Crystal & Symmetry & Theory & Calculated direct band gap deformation potential ∂Eg,dir/∂ln V [eV] & K [GPa] & measured \\
\hline
hexagonal tungsten disulfide (WS2) & P-6m2 & r2SCAN+rVV10 & -0.76 & 30.1 & WS2 (P63/mmc): bulk modulus = 61 GPa \\